Computed values

We ran rev-vdW-DF2 on CH2 adsorbed on the (10-12) facet of NbSi2 with Si as the terminating layer and found that its shortest bond from adsorbate C to surface Si is 1.91 Å, its shortest bond from adsorbate C to surface Nb is 2.52 Å, its shortest bond from adsorbate H to surface Nb is 2.22 Å and its longest C-H bond length within the adsorbate is 1.14 Å.
When B on the C site neighboring P on the Si site in 4H-carborundum (most stable geometry for each charge state) is calculated with DFT-r2SCAN (remark: not checked against measurements), the relaxation volume (charge 0) is 2.5 Å³, the slope of the formation energy with tensile biaxial strain in the (001) plane (charge 0) is -62 meV/% and the slope of the formation energy with tensile strain under uniaxial stress along [100] (charge 0) is -25 meV/%.